Calculated properties

According to PET-MAD-S 1.6 (machine-learned potential), InAlPSb (P3m1) (-3% biaxial strain in the (11-20) plane) has a mean atomic volume of 26.3 Å³ per atom.

According to r2SCAN+rVV10, WMoS2Te2 (P-6m2) has a mean atomic volume of 21.5 Å³ per atom.

At the PBE+D3(BJ) level, MoReS4 (C2/m) (uniaxially strained by -2% along [001]) shows a mean atomic volume of 16.8 Å³ per atom.

At the GGA-PBE level, β-lithium aluminide (Fd-3m) shows a mean atomic volume of 16.1 Å³ per atom.

At the GGA-PBEsol level, CdHgZnS3 (P3m1) shows a mean atomic volume of 23.1 Å³ per atom.

At the PET-OMat-S (machine-learned potential) level, TaNbCo4 (R-3m) (uniaxially strained by -1% along [1-100]) shows a mean atomic volume of 12.6 Å³ per atom.

At the r²SCAN level, Si3Ge7C2 (Cm) shows a mean atomic volume of 18.1 Å³ per atom.

According to PET-OMAD-S (machine-learned potential), Hg4SeTe3 (P3m1) has a mean atomic volume of 33.2 Å³ per atom.